Calculations on NaCaVO$_4$ (space group Cmcm) (start: HSE06) with G0W0@HSE06 yield a minimum direct G0W0 band gap (HSE06 starting point) of 6.77 eV and a difference between the lowest direct and fundamental band gaps (E$_{dir}$ − E$_g$) from G₀W₀ on top of HSE06 of 0.00 eV.